DFT results

| formula | symmetry | case | functional | remark | result |
|---|---|---|---|---|---|
| In$_{4}$TeSe$_{2}$S | Pm, No. 6 | - | LAK | - | calculated band gap 1.01 eV |
| ZnHgS$_{2}$ | P3m1, No. 156 | - | DFT-PBE | - | calculated band gap 0.48 eV |
| hexagonal WVS₂Te₂ | No. 187 | Nb incorporated on the vanadium sublattice (Nb_V), 1 of 4 replaced | PBE+D3(BJ) | doubtful | density of states within about 0.4 eV of the Fermi level 0.504 states/eV per atom |
| Mn$_{2}$SbPSe$_{6}$ | R3, No. 146 | 2D sheet, 1 layer | DFT-PBEsol | doubtful | work function 4.72 eV |